First-principles data

SnFeMn₂ (F4̄3m) was studied in HSE06, where its calculated bandgap energy equals 0.00 eV.
ZnCa₃O₄ (Cmmm) (-2.4% [001] uniaxial strain) was studied in HSE06, where its calculated bandgap energy equals 4.60 eV.
ordered AgAlSe₁.₅Te₀.₅ (C2) was studied in PBEsol, where its calculated bandgap energy equals 1.01 eV.
PbZn₂SiSbP₃ (P1) was studied in rev-vdW-DF2, where its calculated bandgap energy equals 0.00 eV.
Within HSE06, silver phosphate (P3̄m1) (-0.5% [112̄0] uniaxial strain) is found to have a calculated bandgap energy of 1.71 eV.
D019 SnFe₃ (P6₃/mmc) (+2.4% (0001) biaxial strain, out-of-plane dimension fixed) was studied in PBEsol, where its calculated bandgap energy equals 0.00 eV.
Within PBEsol+SOC, FeCo3Ni2 (P2/m) is found to have a calculated bandgap energy of 0.00 eV.
Ac₂AsH₂Br (P3̄m1) was studied in HSE06, where its calculated bandgap energy equals 2.16 eV.